{"formula": "F on O's site in amorphous InGaZnO4", "case": "at an O site originally bonded to Ga at 1.84 Å, Ga at 1.88 Å, Zn at 2.03 Å", "xc": "r²SCAN", "remark": "a learned potential made the glass; not checked against measurements; one site in one model", "reaction energy of filling the O vacancy (negative if favourable) (from ½F2, charge 0 when empty and +1 when filled, Fermi level at the conduction band minimum) [eV]": -4.49, "reaction energy of filling the O vacancy (negative if favourable) (from ½F2, charge +2 when empty and +1 when filled, Fermi level at the conduction band minimum) [eV]": -4.24}
{"formula": "OH-terminated amorphous SiO2 (4.1 OH nm⁻²)", "case": "reaction O-H* + MoO2Cl2 → O-MoO2Cl* + HCl at a full inhibitor layer of (diethylamino)trimethylsilane (bound by SiMe3(NEt2) + H* → SiC3H9* + C4H11N; 2.8 per nm²), less one molecule per cell,, 1.45 nm² of surface per supercell", "xc": "r2SCAN+rVV10", "remark": "one patch of a glass that a learned potential made; the slab has a lower form", "reacting H-Cl distance at the transition state [Å]": 1.51, "reacting Mo-O distance at the transition state [Å]": 2.05, "reacting O-H distance at the transition state [Å]": 1.27, "reacting Mo-Cl distance at the transition state [Å]": 2.78}